First-principles data

1. BaBiO2Br in I4mm, (100) surface, 4.1 Å film: PBE+D3(BJ) electron affinity (EA) 2.83 eV
2. FeOCl-type hafnium chloronitride, isolated sheet, thickness of 2 layers: PBE+D3(BJ) electron affinity (EA) 3.98 eV
3. GeSi3 in No. 156: DFT-HSE06 (remark: doubtful: the step to a band edge, which was taken from another method's bands, may not hold here) computed largest energy gap near the Fermi level 1.115 eV, computed HOMO-LUMO gap 1.115 eV
4. Ge7Si3 in No. 8, neutral V_Si center (site 3 of 3), cell size N_atoms = 30: DFT-PBEsol average nearest-neighbor outward relaxation at the defect site -0.400 Å, maximum host-atom displacement 0.686 Å
5. phenacite-type trigermanium tetranitride, neutral V_Ge center, cell size N_atoms = 28: DFT (LDA) (remark: doubtful) maximum local spin moment 0.689 μB
6. lithium tellurate (Li2TeO4) in No. 63: HSE06@PBE computed E_g 3.84 eV
7. MgCd2S3 in No. 44, (010) surface, film thickness 6.1 Å: DFT-r2SCAN average distance from each atom to its closest neighbor 2.456 Å, slab thickness between the outermost nuclei 4.209 Å, shortest interatomic distance 2.454 Å
8. WMoSi4 in No. 74: DFT-PBEsol bulk modulus 226 GPa
9. Na2Mg2SbAs in No. 51, Se_Sb center, 1-in-4 replacement: RPBE (remark: doubtful: it includes the strain energy of another functional's geometry) ΔE_sub -0.34 eV
10. Ti2CN in R-3m: MACE-MPA-0 (machine-learned potential) E_f -1.37 eV per atom
11. SnGe2Sb2Te6 in No. 8, neutral Sb_i center, 33-atom cell, chemical potentials of the pure elements: rVV10 defect formation enthalpy ΔH_f 1.90 eV
12. Li2AgAl in No. 216, (110) surface, film thickness 6.6 Å: DFT-PBEsol E_surf 0.98 J/m2